DFT results

Formula  Symmetry  Case  Functional  Remark  Result
Hg5ZnSTe5  P3m1  -  r2SCAN-L  doubtful: it includes the strain energy of another functional's geometry  formation energy -0.16 eV per atom
AlB2N2As  P3m1  -  PET-MAD-S 1.6 (machine-learned potential)  without LO-TO splitting  highest zone-center phonon 967 cm⁻¹
Pb5ZnSe5Te  P3  -  PET-OMat-S (machine-learned potential)  -  formation energy -0.44 eV per atom
LaCoGe  P4/nmm  collinear AFM, moments changing sign from one (100) plane to the next  DFT (PBEsol)  doubtful  magnetic moment 0.12 μB per atom
CaCu4Sb2  P4_2/mnm  -  OFR2  doubtful: it includes the strain energy of another functional's geometry  formation energy -0.23 eV per atom
TaReS2Se2  -  2D form  rev-vdW-DF2  doubtful  electron affinity 4.75 eV
OsGaO4  P21/c  -0.5% biaxial strain in the (100) plane  r2SCAN meta-GGA  -  longest distance from Os to its first shell of neighbours 1.980 Å; strain normal to the (100) plane 0.387 %
CrNiAl2  P4/mmm  -  r2SCAN meta-GGA  -  volume 12.8 Å³ per atom